DFT results

Task: estimate the HSE06 result for interstitial Mn in diamond cubic Si [Fd-3m] (charge +2, spin 5/2, about Td symmetry, nucleus: Si with 4 Si at 2.35 Å, 4.82 Å from the atom with the most spin, mean of 4 alike) (remark: the isotropic part lacks core polarization).
Answer: ²⁹Si isotropic hyperfine coupling constant -2.27 MHz and axial component b of the ²⁹Si hyperfine tensor (A∥ = a + 2b) -0.63 MHz